{"compound": "Mo(110)-(2×1) with 0.5 ML of O in threefold hollow sites", "system": "surface Mo atom (bonded to O and 10 Mo, and to C and Zn of the adsorbate; 1.0 Å below the adsorbate-free surface's top heavy atom) beside intact adsorbed ZnEt2, coverage = 0.89/nm2", "method": "PBEsol ΔSCF on r²SCAN+rVV10 geometries", "remark": "its lab check passed, but had no case like this; at best metastable, as a reacted form is lower", "core-level Mo 3d5/2 binding energy (from the Fermi level, calibrated to one measured line) [eV]": 228.14, "core-level Mo 3d5/2 binding-energy shift (relative to the substrate's own line) [eV]": 0.24}